compound	space group	case	functional	result	experiment
HfV2Al4	I4/mmm	-	DFT-HSE06	computed energy band gap 0.00 eV	-
ZnCd2S2Se	P1	-	GLLB-SC	computed energy band gap 1.17 eV	-
BaMgCO3F2	P63/m	-	DFT-PBEsol	lowest optical-branch frequency at the BZ center (negative for an imaginary mode) 68.97 cm^-1; average high-frequency dielectric constant 2.780; directionally averaged long-wavelength refractive index 1.667; optical anisotropy Δn (ne − no) -0.104	-
Zr3Al	Pmmn	fixed Zr3Sn cell	DFT-HSE06	computed energy band gap 0.00 eV	unstrained Zr3Al (Pm-3m): band gap = 0 eV (a metal, no gap)